When the reaction Hf(NMe2)4 → C8H23HfN4* + H* (by C-H scission, with the H going to the surface's O; Hf(NMe2)4 = tetrakis(dimethylamido)hafnium) on Mo(110) with a (2×1) overlayer of 0.5 ML O in threefold hollow sites (1.12 nm² cell, gas at 10 Pa) is calculated with transition-state theory on optB88-vdW//r²SCAN+rVV10 (remark: r2SCAN+rVV10 missed its lab check on sticking probabilities; crowded by its periodic images; other bonds change too; the adsorbed molecule has a nearly broken bond; with estimated vibrations), the decadic logarithm of the rate coefficient in s⁻¹ for reaction out of the adsorbed state at 250 °C is -0.9.
We ran transition-state theory on optB88-vdW//r²SCAN+rVV10 on the reaction MeSH → SMe* + H* (by S-H scission; MeSH = methanethiol) on amorphous HfO2 with 6.7 OH per nm² (1.19 nm² cell, gas at 10 Pa) (remark: r2SCAN+rVV10 missed its lab check on sticking probabilities; one patch of a glass that a learned potential made; other bonds change too; with estimated vibrations) and found that its decadic logarithm of the rate coefficient in s⁻¹ for reaction out of the adsorbed state at 250 °C is 8.8.
When the reaction CoCp(CO)2 → C7H4CoO2* + H* (by C-H scission; CoCp(CO)2 = dicarbonyl(cyclopentadienyl)cobalt) on bare Ru(0001) (1.01 nm² cell, gas at 10 Pa) is calculated with transition-state theory on rev-vdW-DF2//r²SCAN+rVV10 (remark: this method missed its lab check on sticking probabilities; a lower path may exist; with estimated vibrations), the decadic logarithm of the rate coefficient in s⁻¹ for reaction out of the adsorbed state at 250 °C is 8.0.
When the reaction O-H* + Ru(PhEt)(Et-chd) → O-Ru(PhEt)(Et-chd·H)* (Ru(PhEt)(Et-chd) = (1-ethyl-1,4-cyclohexadiene)(ethylbenzene)ruthenium) at a full inhibitor layer of butylphosphonic acid (bound by BuPO3H2 + OH* → PC4H10O3* + H2O; 3.4 per nm²), less one molecule per cell, on amorphous SiO2 with 4.1 OH per nm² (1.45 nm² cell, gas at 10 Pa) is calculated with transition-state theory on HSE06-D3(BJ)//r²SCAN+rVV10 (remark: not checked against measurements; a spectator ligand has slipped on or left its metal; an unconfirmed saddle; one patch of a glass that a learned potential made; the slab has a lower form; with estimated vibrations), the decadic logarithm of the rate coefficient in s⁻¹ for reaction out of the adsorbed state at 250 °C is -6.0.
We ran transition-state theory on optB88-vdW//r²SCAN+rVV10 on the reaction Hf(NMe2)4 → Hf(NMe2)3* + NMe2* (Hf(NMe2)4 = tetrakis(dimethylamido)hafnium) at a full inhibitor layer of bis(dimethylamino)dimethylsilane (bound by SiMe2(NMe2)2 → SiC4H12N* + C2H6N*; 1.3 per nm²) on bare W(110) (1.48 nm² cell, gas at 10 Pa) (remark: not checked against measurements; an unconfirmed saddle; the inhibitors move aside, over an unknown barrier; with estimated vibrations) and found that its decadic logarithm of the rate coefficient in s⁻¹ for reaction out of the adsorbed state at 250 °C is -13.7.
We ran transition-state theory on rev-vdW-DF2//r²SCAN+rVV10 on the reaction MoF6 → MoF5* + F* at a full inhibitor layer of ethanol (bound by EtOH + OH* → C2H5O* + H2O; 5.4 per nm²) on a-Al2O3 with a surface OH coverage of 7.2 per nm² (1.11 nm² cell, gas at 10 Pa) (remark: not checked against measurements; one patch of a glass that a learned potential made; the slab has a lower form; with estimated vibrations) and found that its decadic logarithm of the rate coefficient in s⁻¹ for reaction out of the adsorbed state at 400 °C is 6.0.
We ran transition-state theory on ωB97M-V//r²SCAN+rVV10 on the reaction [C4H10N]H* + Ru(EtCp)2 → [C4H10N]Ru(EtCp)* + EtCpH (Ru(EtCp)2 = bis(ethylcyclopentadienyl)ruthenium) at a full inhibitor layer of butylamine (bound by BuNH2 → C4H11N*; 1.7 per nm²) on a-Si3N4 with an areal density of 4.3 per nm² for NH2 and 4.3 per nm² for NH (1.16 nm² cell, gas at 10 Pa) (remark: not checked against measurements; a spectator ligand has slipped on or left its metal; an unconfirmed saddle; its edge-sharing tetrahedra may be unusually reactive; one patch of a glass that a learned potential made; other bonds change too; the slab has a lower form; with estimated vibrations) and found that its decadic logarithm of the rate coefficient in s⁻¹ for reaction out of the adsorbed state at 250 °C is -26.9.
We ran transition-state theory on rev-vdW-DF2//r²SCAN+rVV10 on the reaction SiH3(NiPr2) → C6H16NSi* + H* (by C-H scission; SiH3(NiPr2) = (diisopropylamino)silane) at a full inhibitor layer of aniline (bound by aniline → C6H6N* + ½ H2; 5.4 per nm²), less one molecule per cell, on bare Cu(111) (1.48 nm² cell, gas at 10 Pa) (remark: not checked against measurements; with estimated vibrations) and found that its decadic logarithm of the rate coefficient in s⁻¹ for reaction out of the adsorbed state at 250 °C is -13.6.
We ran transition-state theory on ωB97M-V//r²SCAN+rVV10 on the reaction [C6H5N]H* + Hf(NMe2)4 → [C6H5N]Hf(NMe2)3* + HNMe2 (Hf(NMe2)4 = tetrakis(dimethylamido)hafnium) at a full inhibitor layer of aniline (bound by aniline + OH* → C6H6N* + H2O; 2.3 per nm²), less one molecule per cell, on hydroxylated (-111) surface of monoclinic ZrO2, with 4.5 bridging OH groups per nm² (1.33 nm² cell, gas at 10 Pa) (remark: not checked against measurements; from a constrained structure, not a true saddle; the top may be a constrained point on the way into the layer; with estimated vibrations) and found that its decadic logarithm of the rate coefficient in s⁻¹ for reaction out of the adsorbed state at 250 °C is 5.6.
When the reaction O-H* + MoCl5 → O-MoCl4* + HCl at a full inhibitor layer of butanethiol (bound by BuSH + OH* → C4H9S* + H2O; 2.7 per nm²), less one molecule per cell, on a-TiO2 with a surface OH coverage of 4.1 per nm² (1.46 nm² cell, gas at 10 Pa) is calculated with transition-state theory on HSE06-D3(BJ)//r²SCAN+rVV10 (remark: not checked against measurements; from a constrained structure, not a true saddle; one patch of a glass that a learned potential made; the true top may be higher; with estimated vibrations), the decadic logarithm of the rate coefficient in s⁻¹ for reaction out of the adsorbed state at 400 °C is 1.8.